Computed values

Crystal	Case	Theory	Remark	Result
bare a-InGaZnO$_{4}$	Ga atom (in C2H6Ga; bonded to 2 C, and to 2 O of the surface) of reacted GaMe3 (split into C2H6Ga (on O) and CH3 (on Ga)), at a coverage of 0.86/nm²	r2SCAN ΔSCF on r2SCAN+rVV10 geometries	its lab check passed, but had no case like this; one small patch, and a learned potential made the glass; its calibration, in a metal, may not carry over; other products may be lower	Ga 2p3/2 binding energy (referenced to the vacuum level of the adsorbate-free surface, calibrated to one measured line) 1123.01 eV
α-cristobalite SiO$_{2}$(101) surface with 4.9 single silanol groups per nm²	Ga atom (bonded to 3 N, and to O of the surface) of intact adsorbed Ga(NMe2)3, at a coverage of 0.61/nm²	HSE06 ΔSCF on r2SCAN+rVV10 geometries	its lab check passed, but had no case like this; its calibration, in a metal, may not carry over; at best metastable, as a reacted form is lower	Ga 2p3/2 binding energy (referenced to the vacuum level of the adsorbate-free surface, calibrated to one measured line) 1123.26 eV
fluorinated β-Ga2O3(010), with 2.9 terminal F and 8.7 bridging F per nm²	surface Ga atom (bonded to 2 O and 3 F; 1.2 Å below the surface's top heavy atom; one of 4 alike)	PBEsol ΔSCF on r2SCAN+rVV10 geometries	its lab check passed, but had no case like this; the surface is metastable, as it has a lower form; its calibration, in a metal, may not carry over	Ga 2p3/2 binding energy (referenced to the vacuum level, calibrated to one measured line) 1125.27 eV
OH/H$_{2}$O-terminated GaN(0001) (3:1, one adsorbate on each top Ga atom)	surface Ga atom (bonded to O and 3 N; 1.8 Å below the surface's top heavy atom; one of 12 alike)	PBEsol ΔSCF on r2SCAN+rVV10 geometries	its lab check passed, but had no case like this; the slab has an unscreened polarization field; the surface is metastable, as it has a lower form; its calibration, in a metal, may not carry over	Ga 2p3/2 binding energy (referenced to the vacuum level, calibrated to one measured line) 1121.97 eV
(2×1)-reconstructed Si(100) surface with each dimer atom capped by one F	Ga atom (in C4H10Ga; bonded to 2 C, and to F of the surface) of reacted GaEt3 (split into C4H10FGa (with F from the slab, with no bond to the surface) and C2H5 (on Si)), at a coverage of 0.85/nm²	r2SCAN ΔSCF on r2SCAN+rVV10 geometries	its lab check passed, but had no case like this; its calibration, in a metal, may not carry over; other products may be lower	Ga 2p3/2 binding energy (referenced to the vacuum level of the adsorbate-free surface, calibrated to one measured line) 1123.58 eV
amorphous Al$_{2}$O$_{3}$ with 7.2 F atoms/nm²	Ga atom (in C2H6Ga; bonded to 2 C, and to F of the surface) of reacted GaMe3 (split into C2H6Ga (on F) and CH3 (on Al)), at a coverage of 0.90/nm²	r2SCAN ΔSCF on r2SCAN+rVV10 geometries	its lab check passed, but had no case like this; one small patch, and a learned potential made the glass; the surface is metastable, as it has a lower form; its calibration, in a metal, may not carry over; other products may be lower	Ga 2p3/2 binding energy (referenced to the vacuum level of the adsorbate-free surface, calibrated to one measured line) 1125.54 eV